Calculated properties

crystal; space group; system; method; remark; result
amorphous Ga-Zn-O with Ga:Zn = 1:5; -; Zn atom (bonded to 4 O at 1.95 to 2.01 Å), defect-free, melt-quenched sample 2; r²SCAN with semicore states; "such values missed their lab check; a learned potential made the glass"; quadrupole coupling C_Q of ⁶⁷Zn 22.7 MHz
IrSi; Pnma; Si on Ir's site paired with one Ir vacancy; GGA-PBEsol; "the same calculation in r2SCAN missed its lab check on diffusion in compounds; the perfect crystal would probably distort at 0 K; a lower path may exist; the crystal distorts easily, so it may depend on the cell"; "migration barrier (along a) 3.04 eV; migration barrier (along b) 2.38 eV; migration barrier counted from the lowest metastable state on its path (along b) 1.91 eV; migration barrier (along c) 2.95 eV"
formation of surface-bound Al(N(CH3)2)F and N(CH3)2 species from adsorbed Al(N(CH3)2)2F on the (110) face of IrAl terminated by aluminum and iridium; -; -; optB88-vdW//rev-vdW-DF2; the same calculation in rev-vdW-DF2 missed its lab check; "activation barrier from the adsorbed reactant 0.90 eV; energy of the transition state relative to the gas-phase reactant -2.24 eV"
In2O3 (bulk); Ia-3; etch reaction 1/2 In2O3(s) + 3 iPrOH(g) → In(OiPr)3(g) + 1.5 H2O(g); ωB97M-V//r²SCAN+rVV10; only r2SCAN+rVV10 has a lab check's verdict; overall reaction energy per atom removed 2.60 eV
gaseous MoCp2H2; -; name: bis(cyclopentadienyl)dihydridomolybdenum; ωB97X-D3(BJ); -; "shortest Mo-C distance (center to ligand) 2.224 Å; longest Mo-C distance (center to ligand) 2.314 Å; Mo-H distance (center to ligand) 1.672 Å; Cp-Mo-Cp angle 152 degrees; Cp-Mo-H angle 101 degrees; H-Mo-H angle 75 degrees"
*CH3NCH2 + *O → *CH3NCH + *OH on Cu(111); -; -; RPBE//rev-vdW-DF2; a lower minimum lies just before the saddle; activation barrier from the separately adsorbed reactants 0.91 eV
pristine p(2×2)-reconstructed Si(100) with buckled dimers; -; "N atom (in C2H6N; bonded to 2 C, and to Si of the surface) of the adsorbed product of the step HfCp(NMe2)3 → Hf(C5H5)(NMe2)2* + NMe2*, 0.85 nm⁻² coverage"; r²SCAN+rVV10; the product may have lower forms; "shortest bond length N-C 1.45 Å; longest bond length N-C 1.46 Å; bond length N-Si (to the surface) 1.75 Å; height above the adsorbate-free surface's top heavy atom 1.4 Å"
CH2C(O)CHC(CH2)O adsorbed on the Ru(0001) surface; -; -; rev-vdW-DF2; -; "shortest bond from adsorbate C to surface Ru 2.16 Å; shortest bond from adsorbate O to surface Ru 2.05 Å; longest C-C bond length within the adsorbate 1.47 Å; longest C-O bond length within the adsorbate 1.33 Å"
VSi2; P6222; randomly placed Si vacancies, 12.2 per 100 lattice sites, or 18% of the Si sites; GGA-PBEsol; "the lattice partly rebuilt itself on relaxing; a cell changed shape, which a film might not allow"; "root-mean-square displacement of the atoms from their lattice sites 0.37 Å; largest principal strain against the perfect crystal at equal volume (in any cell, uncertain by up to 2 points) 5.8 %"
bare Pt(111) slab; -; one impact of a neutral 6.8 eV Xe atom, 30° off normal, 0 K slab, initial line of flight 1.75 and 1.50 Å from two Pt atoms of the top layer, depth z positive into the slab from the outermost host atom; r²SCAN molecular dynamics; one trajectory, not a mean; "distance from the projectile to its nearest atom (at 1.3 fs) 4.46 Å; distance from the projectile to its nearest atom (at 24 fs) 3.81 Å; distance from the projectile to its nearest atom (at 44.4 fs) 3.24 Å; distance from the projectile to its nearest atom (at 64.9 fs) 2.71 Å; distance from the projectile to its nearest atom (at 86.4 fs) 2.29 Å; distance from the projectile to its nearest atom (at 96.3 fs) 2.23 Å"
gaseous B(OMe)2; -; name: dimethoxoboron; ωB97M-V//ωB97X-D3(BJ); -; "B 2s share of the extra electron's orbital in the relaxed anion 38 %; B 2p share of the extra electron's orbital in the relaxed anion 31 %; O 2p share of the extra electron's orbital in the relaxed anion 10 %; share of the extra electron's orbital in the relaxed anion that lies outside the free atoms' occupied shells 14 %; root-mean-square radius of the extra electron's orbital in the relaxed anion 1.8 Å"
gaseous RhO(OH)⁺; -; doublet, cation of: hydroxooxorhodium; ωB97M-V//ωB97X-D3(BJ); -; electronic energy of the quartet relative to the doublet 0.42 eV
elementary step Ir(cyclo[C(CH2)CHCHCHCH])(COD)* → Ir(COD)* + cyclo[C(CH2)CHCHCHCH]* over Ir(211); -; cod: 1,5-cyclooctadiene; harmonic transition-state theory on optB88-vdW//rev-vdW-DF2; the same calculation in rev-vdW-DF2 missed its lab check on barriers; "log10 of the forward rate constant in s⁻¹ (200 °C) 9.7; log10 of the forward rate constant in s⁻¹ (300 °C) 10.3; log10 of the forward rate constant in s⁻¹ (400 °C) 10.8; log10 of the backward rate constant in s⁻¹ (300 °C, per site at unit coverages) -0.7"
gas-phase ion-pair formation e⁻ + V(NEtMe)4 → V(NEtMe)3⁻ + NEtMe⁺ (rearranged) + e⁻; -; -; PBE0-D3(BJ)//ωB97X-D3(BJ); not checked against measurements; thermochemical threshold energy at 0 K 7.42 eV
non-crystalline TiO2 with 4.1 surface OH groups per square nanometer; -; "TiCl4 adsorbed on a full inhibitor layer of acetic acid (bound by AcOH + OH* → C2H3O2* + H2O; 4.1 per nm²), less one molecule per cell,, supercell area of 1.46 nm²"; transition-state theory on r²SCAN+rVV10; "not checked against measurements; one patch of a glass that a learned potential made; with estimated vibrations"; "Arrhenius activation energy of molecular desorption (250 °C) 0.81 eV; log10 of the prefactor of molecular desorption in s⁻¹ (250 °C) 17.5; log10 of the rate constant of molecular desorption in s⁻¹ (150 °C) 7.8; log10 of the rate constant of molecular desorption in s⁻¹ (250 °C) 9.7; log10 of the rate constant of molecular desorption in s⁻¹ (350 °C) 11.0"
ordered In0.75Al0.25As; P-43m; P at an interstitial site (P_i), ordered alloy, chemical potentials referenced to the elemental phases; r²SCAN+rVV10 with HSE06 band edges; "a lower state may be missing; not checked against measurements"; "formation energy with Fermi level in mid gap 2.50 eV; most stable charge with Fermi level in mid gap 1 e"